DFT results

Crystal, Case, Theory, Remark, Result
N adsorbed on Mo(100), "weakest-bound of 4 N_ads per cell (5.0 nm⁻²), lowest-energy site, the rest coadsorbed", rev-vdW-DF2, -, vibrational frequency of N in the fixed host (lowest of three modes) 241 cm⁻¹; vibrational frequency of N in the fixed host (middle of three modes) 390 cm⁻¹; vibrational frequency of N in the fixed host (highest of three modes) 500 cm⁻¹
additional N atom in a-W36Si14N50, "in one cell, at the most stable site, with nearby atoms Si 1.69, W 1.87, W 2.17 Å away", DFT-r2SCAN, a learned potential made the glass, vibrational frequency of N in the fixed host (lowest of three modes) 365 cm⁻¹; vibrational frequency of N in the fixed host (middle of three modes) 567 cm⁻¹; vibrational frequency of N in the fixed host (highest of three modes) 964 cm⁻¹
saddle-point configuration for an inward N hop at the Pt(111) surface, "N overlayer of areal density 10.6 nm⁻² (5 atoms per cell), most weakly held atom between its optimal sites on the surface and no more than 2.15 Å beneath it, remainder left adsorbed", rev-vdW-DF2, -, vibrational frequency of N in the fixed host (lower of two modes across the path) 579 cm⁻¹; vibrational frequency of N in the fixed host (higher of two modes across the path) 748 cm⁻¹
atomic nitrogen adsorbed on the scandium-terminated (010) surface of ScSi, "c < a < b setting, N coverage 1.7 nm⁻², lowest-energy site", rev-vdW-DF2, "run without spin, though it may be magnetic", vibrational frequency of N in the fixed host (lowest of three modes) 337 cm⁻¹; vibrational frequency of N in the fixed host (middle of three modes) 376 cm⁻¹; vibrational frequency of N in the fixed host (highest of three modes) 519 cm⁻¹
interstitial N in the subsurface of Al/Ni-terminated NiAl(110), "adsorbate density 5.7 N nm⁻² (4/cell), lowest-energy subsurface position of the weakest-bound atom for depths down to 2.15 Å, remaining adsorbates on the surface", rev-vdW-DF2, -, vibrational frequency of N in the fixed host (lowest of three modes) 374 cm⁻¹; vibrational frequency of N in the fixed host (middle of three modes) 525 cm⁻¹; vibrational frequency of N in the fixed host (highest of three modes) 636 cm⁻¹
transition state for nitrogen diffusion into stepped iridium(211), "9.6 atoms of N per nm² adsorbed (7 per cell), weakest-bound atom between its most favourable site at most 2.15 Å below the surface and its most favourable site 2.15–4.3 Å below, the others remaining on the surface", rev-vdW-DF2, -, vibrational frequency of N in the fixed host (lower of two modes across the path) 543 cm⁻¹; vibrational frequency of N in the fixed host (higher of two modes across the path) 775 cm⁻¹